Crystal	Space group	Functional	Result
tetragonal GaSnZn	I4mm	r²SCAN	mean Bader effective charge Q_B of Zn 0.03 e; mean Bader effective charge Q_B of Ga -0.03 e; mean Bader effective charge Q_B of Sn 0.00 e
Ca6Ni2Sn	Immm	r²SCAN	mean Bader effective charge Q_B of Ca 1.18 e; mean Bader effective charge Q_B of Ni -1.79 e; mean Bader effective charge Q_B of Sn -2.51 e
triclinic Co3Fe3Ga6Zr	P-1	r²SCAN	mean Bader effective charge Q_B of Zr 1.55 e; mean Bader effective charge Q_B of Fe -0.01 e; mean Bader effective charge Q_B of Co -0.29 e; mean Bader effective charge Q_B of Ga -0.11 e
La2SnF8	C2/m	r²SCAN	mean Bader effective charge Q_B of La 2.39 e; mean Bader effective charge Q_B of Sn 1.69 e; mean Bader effective charge Q_B of F -0.81 e
tetragonal Cl2CsF4Ta	P42/mcm	r²SCAN	mean Bader effective charge Q_B of Cs 0.94 e; mean Bader effective charge Q_B of Ta 3.10 e; mean Bader effective charge Q_B of Cl -0.62 e; mean Bader effective charge Q_B of F -0.70 e
monoclinic La3Ni2Si4	C2/m	r²SCAN	mean Bader effective charge Q_B of La 1.37 e; mean Bader effective charge Q_B of Ni -0.80 e; mean Bader effective charge Q_B of Si -0.63 e
RhAg2Zn5	I4/mmm	r²SCAN	mean Bader effective charge Q_B of Rh -0.72 e; mean Bader effective charge Q_B of Ag -0.23 e; mean Bader effective charge Q_B of Zn 0.24 e
cubic Fe4P12Sn	Im-3	r²SCAN	mean Bader effective charge Q_B of Fe 0.40 e; mean Bader effective charge Q_B of Sn 1.00 e; mean Bader effective charge Q_B of P -0.22 e
tetragonal BaCu2Sn2	I4/mmm	r²SCAN	mean Bader effective charge Q_B of Ba 1.25 e; mean Bader effective charge Q_B of Cu -0.28 e; mean Bader effective charge Q_B of Sn -0.34 e
orthorhombic CsCuTe3U	Cmcm	r2SCAN+rVV10	mean Bader effective charge Q_B of Cs 0.78 e; mean Bader effective charge Q_B of Cu 0.17 e; mean Bader effective charge Q_B of U 1.77 e; mean Bader effective charge Q_B of Te -0.90 e
CaSnO2S	P4mm	r²SCAN	mean Bader effective charge Q_B of Ca 1.58 e; mean Bader effective charge Q_B of Sn 2.31 e; mean Bader effective charge Q_B of O -1.35 e; mean Bader effective charge Q_B of S -1.19 e
monoclinic ErO6Pm2Rb3	C2/m	r²SCAN	mean Bader effective charge Q_B of Rb 0.80 e; mean Bader effective charge Q_B of Pm 2.11 e; mean Bader effective charge Q_B of Er 2.13 e; mean Bader effective charge Q_B of O -1.46 e
cubic rubidium hexachlorostannate(IV)	Fm-3m	r2SCAN+rVV10	mean Bader effective charge Q_B of Rb 0.88 e; mean Bader effective charge Q_B of Sn 2.13 e; mean Bader effective charge Q_B of Cl -0.65 e
tetragonal AuCa2Ga7	P4mm	r²SCAN	mean Bader effective charge Q_B of Ca 1.42 e; mean Bader effective charge Q_B of Au -1.30 e; mean Bader effective charge Q_B of Ga -0.22 e
monoclinic CoLa2NiO6	P21/c	r2SCAN+U	mean Bader effective charge Q_B of La 2.16 e; mean Bader effective charge Q_B of Ni 1.37 e; mean Bader effective charge Q_B of Co 1.64 e; mean Bader effective charge Q_B of O -1.22 e
hexagonal In11Sn	P6/mmm	r²SCAN	mean Bader effective charge Q_B of In 0.01 e; mean Bader effective charge Q_B of Sn -0.10 e
orthorhombic PdSc2	Pnma	r²SCAN	mean Bader effective charge Q_B of Sc 1.40 e; mean Bader effective charge Q_B of Pd -2.81 e
BaAl2H8	R-3m	r²SCAN	mean Bader effective charge Q_B of Ba 1.55 e; mean Bader effective charge Q_B of Al 2.28 e; mean Bader effective charge Q_B of H -0.76 e
tetragonal InPdPt6	P4/mmm	r²SCAN	mean Bader effective charge Q_B of Pd 0.17 e; mean Bader effective charge Q_B of Pt -0.22 e; mean Bader effective charge Q_B of In 1.17 e
SrPd4SnAs2	P4/mmm	r²SCAN	mean Bader effective charge Q_B of Sr 1.43 e; mean Bader effective charge Q_B of Pd -0.35 e; mean Bader effective charge Q_B of Sn 0.70 e; mean Bader effective charge Q_B of As -0.36 e
monoclinic H8LaN4Na	Cc	r²SCAN	mean Bader effective charge Q_B of Na 0.87 e; mean Bader effective charge Q_B of La 2.13 e; mean Bader effective charge Q_B of N -1.39 e; mean Bader effective charge Q_B of H 0.32 e
orthorhombic F2NpO4P	Pmmn	r2SCAN+rVV10	mean Bader effective charge Q_B of Np 2.97 e; mean Bader effective charge Q_B of P 3.90 e; mean Bader effective charge Q_B of O -1.43 e; mean Bader effective charge Q_B of F -0.59 e
rhombohedral Cu2O12S3	R-3	r²SCAN	mean Bader effective charge Q_B of Cu 1.59 e; mean Bader effective charge Q_B of S 4.10 e; mean Bader effective charge Q_B of O -1.29 e
La2Zn4GaGe3	P-4m2	r²SCAN	mean Bader effective charge Q_B of La 1.51 e; mean Bader effective charge Q_B of Zn -0.01 e; mean Bader effective charge Q_B of Ga -0.40 e; mean Bader effective charge Q_B of Ge -0.86 e
orthorhombic RuY4Zn3	Pmmm	r²SCAN	mean Bader effective charge Q_B of Y 1.49 e; mean Bader effective charge Q_B of Ru -2.02 e; mean Bader effective charge Q_B of Zn -1.32 e
rhombohedral BiGd6O12	R-3	r²SCAN	mean Bader effective charge Q_B of Gd 2.17 e; mean Bader effective charge Q_B of Bi 2.59 e; mean Bader effective charge Q_B of O -1.30 e
Ca4Bi2O9	P21/c	r²SCAN	mean Bader effective charge Q_B of Ca 1.60 e; mean Bader effective charge Q_B of Bi 2.56 e; mean Bader effective charge Q_B of O -1.28 e
orthorhombic AlCo5	Cmmm	r²SCAN	mean Bader effective charge Q_B of Co -0.38 e; mean Bader effective charge Q_B of Al 1.88 e
monoclinic La4SSbTe2	P2/m	r2SCAN+rVV10	mean Bader effective charge Q_B of La 1.53 e; mean Bader effective charge Q_B of Sb -1.73 e; mean Bader effective charge Q_B of Te -1.39 e; mean Bader effective charge Q_B of S -1.61 e
La5Y3S8	R-3m	r²SCAN	mean Bader effective charge Q_B of La 1.52 e; mean Bader effective charge Q_B of Y 1.81 e; mean Bader effective charge Q_B of S -1.63 e
LaPdF7	P21/c	r²SCAN	mean Bader effective charge Q_B of La 2.44 e; mean Bader effective charge Q_B of Pd 1.96 e; mean Bader effective charge Q_B of F -0.63 e
trigonal Br6LiSnTl	P-31c	r2SCAN+rVV10	mean Bader effective charge Q_B of Li 0.91 e; mean Bader effective charge Q_B of Tl 0.73 e; mean Bader effective charge Q_B of Sn 1.80 e; mean Bader effective charge Q_B of Br -0.57 e